{"compound": "Y3PtAl3Si2", "space_group": "P-62m", "system": "(10-10) surface, 17.8 Å film", "method": "HSE12", "remark": "doubtful: it includes the strain energy of another functional's geometry", "surface energy per unit area [J/m2]": 1.18}
{"compound": "Ca2Zn7Al", "space_group": "P-4m2", "system": "Ta substituting for Ca, 1 in 8", "method": "PET-OMat-S (machine-learned potential)", "substitution energy [eV]": 2.34}
{"compound": "ZnBeTe2", "space_group": "Pmc2_1", "system": "(010) facet, 21.4 Å film", "method": "r2SCAN", "calculated minimum direct energy gap [eV]": 2.348}
{"compound": "Nb5Si4", "space_group": "P63/mcm", "system": "neutral Nb vacancy (7-fold site), 36-atom cell, Nb-rich", "method": "r2SCAN", "formation enthalpy [eV]": 1.92}